Simulation summary

crystal; space group; theory; lowest energy change on exchanging the positions of two dissimilar atoms [eV]
chalcopyrite copper gallium disulfide; I-42d, No. 122; r²SCAN; 1.23
chalcopyrite BeSnAs2; I-42d, No. 122; r2SCAN+rVV10; 0.95
TmCuTe2; P3m1, No. 156; r2SCAN+rVV10; 2.38
sulvanite Cu3NbTe4; P-43m, No. 215; r2SCAN+rVV10; 2.86